DFT (PBEsol) gives V3Mo2Ge3 (space group P63/mcm) a magnetic moment per atom of 0.00 μB/atom.
r²SCAN0, of the electrons alone, at long wavelengths gives trigonal Na₂HfF₆ (space group P3̄m1) a Δn of 0.004 and a refractive index n of 1.371.
DFT (r2SCAN) predicts that cubic Ba₆Mg₂₃Si (space group Fm3̄m) has a bulk elastic modulus of 27 GPa.
DFT (PBEsol) predicts that tetragonal HfZrGa₆ (space group I4mm) has an atomic volume of 16.6 Å³/atom.
DFT (r2SCAN) gives orthorhombic SrTa₂O₆ (space group Amm2) a heat of formation of -3.25 eV atom⁻¹.
DFT (r2SCAN) gives CsRbHfWO3(BO3)2 (space group Pna21) (remark: without LO-TO splitting) a top zone-centre optical mode of 1410 cm⁻¹.
Boltzmann equation in PET-MAD, on a structure that the potential relaxed and DFT didn't predicts that Be7SiN6 (space group C222) (temperature: 300) has a directionally averaged lattice contribution to the thermal conductivity at 300 K (MLFF + BTE) of 54.57 W m⁻¹ K⁻¹, a κ_L along the highest-κ_L direction (BTE, MLIP, 300 K) of 62.54 W m⁻¹ K⁻¹, a phonon thermal conductivity κ_ph in the direction where it is lowest, from the Boltzmann equation with an ML potential at 300 K of 46.89 W m⁻¹ K⁻¹, an anisotropy factor κ_lat(max)/κ_lat(min) at T = 300 K from the BTE with MLIP force constants of 1.33, an isotropic average of κ_l at 300 K in the absence of isotopic disorder (MLFF-based Boltzmann transport calculation) of 55.01 W m⁻¹ K⁻¹ and a mean relative phonon linewidth at 300 K (BTE, machine-learning potential) of 0.47 %.
r²SCAN+rVV10 predicts that the (0001) facet of rhombohedral GeS (space group R3̄m) has a surface formation energy of 0.14 J/m^2.